Crystal; System; Theory; Remark; Greatest depth of the Xe (below the host's highest atom, negative above it) [Å]; Greatest recoil energy of any of the slab's atoms [eV]
bare Pt(111) surface; one impact of a neutral 14.3 eV Xe atom, 45° off normal, 0 K slab, initial line of flight 1.40 and 1.12 Å from two outermost-layer Pt atoms; PBEsol molecular dynamics; "not checked against measurements; one trajectory, not a mean"; -1.49; 3.09